DFT results

crystal  symmetry  theory  result  expt.
Cr₂CoO₄ spinel  -  revTPSS  net spin moment 0.4 μB/atom  saturation moment per atom = 0.0257 μB (spinel, 0 K)
Mo₂NbSi₆  C2/m, #12  PET-MAD-S 1.6 (machine-learned potential)  bulk modulus B0 173 GPa  -
rock-salt NaBr  Fm-3m, #225  PBEsol+D3(BJ)  average high-frequency dielectric constant 3.010; zero-frequency electronic refractive index (directional average) 1.735; birefringence Δn (ne − no) 0.000  electronic permittivity = 2.62 (square of refractive index, labelled sodium D line), refractive index = 1.6412 (B1, at 589 nm)
Cs2RbMn3F9  P63/mmc  PBE+U  lattice constant a 6.285 angstrom; c lattice constant 15.28 angstrom  -